DFT results

Sc$_{3}$Zn$_{2}$Al (No. 65) / r2SCAN meta-GGA / modulus of rigidity 44.0 GPa / Young's modulus E 112 GPa / Poisson's ratio σ 0.27 / density 4.32 g/cm³ / incompressibility K 81.4 GPa / Ranganathan–Ostoja-Starzewski anisotropy index 4.0